Calculated properties

HSE06 hybrid DFT gives Zn2CdHgSe4 (P-42m) (remark: doubtful: it includes the strain energy of another functional's geometry) a formation energy referenced to the P$\bar{4}$3m phases of Zn$_{3}$CdSe$_{4}$ and CdHg$_{3}$Se$_{4}$ of 4.929 meV/atom.